Simulation summary

* EuGe2-type CaSi2 (P-3m1), (11-20) surface, 9.7 Å film: GGA-PBE average nearest-neighbor distance 2.631 Å, separation of the film's two opposite outermost atomic planes 8.219 Å, separation of the closest pair of atoms 2.366 Å
* NiAl3 (No. 166), (11-20) slab, slab thickness = 8.6 Å: GGA-PBE average nearest-neighbor distance 2.492 Å, separation of the film's two opposite outermost atomic planes 7.146 Å, separation of the closest pair of atoms 2.326 Å
* RuCoAl4 (R-3m), (11-20) surface, 4.1 Å film: GGA-PBE average nearest-neighbor distance 2.370 Å, separation of the film's two opposite outermost atomic planes 2.307 Å, separation of the closest pair of atoms 2.338 Å
* ordered Hf0.5Zr0.5 (No. 187), (11-20) slab, slab thickness = 6.3 Å: GGA-PBEsol average nearest-neighbor distance 2.978 Å, separation of the film's two opposite outermost atomic planes 4.476 Å, separation of the closest pair of atoms 2.975 Å
* MoSSe (No. 164), sheet, thickness of 2 layers: PBE+D3(BJ) average nearest-neighbor distance 2.446 Å, thickness between the outermost atoms 9.540 Å, average spacing between neighboring layers 6.355 Å
* VOClBr (No. 44), sheet, thickness of 2 layers: PBE+D3(BJ) average nearest-neighbor distance 2.134 Å, thickness between the outermost atoms 9.625 Å, average spacing between neighboring layers 6.180 Å
* ordered Cs0.5K0.5F (No. 123), (110) slab, slab thickness = 5.8 Å: GGA-PBE average nearest-neighbor distance 2.729 Å, separation of the film's two opposite outermost atomic planes 3.298 Å, separation of the closest pair of atoms 2.539 Å
* tetrataenite (NiFe), (110) slab, slab thickness = 8.7 Å: GGA-PBEsol average nearest-neighbor distance 2.441 Å, separation of the film's two opposite outermost atomic planes 6.970 Å, separation of the closest pair of atoms 2.424 Å